Simulation summary

| Formula | Case | Theory | W(5d) character of the attached electron's orbital after anion fragmentation [%] | F(2p) character of the attached electron's orbital after anion fragmentation [%] | Excess-electron orbital weight outside the occupied shells of the isolated atoms (dissociated anion) [%] | r_rms of the excess-electron orbital (fragmented anion) [Å] |
|---|---|---|---|---|---|---|
| gaseous WF6(NMe3) | name: hexafluoro(trimethylamine)tungsten | ωB97M-V//ωB97X-D3(BJ) | 65 | 28 | 7 | 1.3 |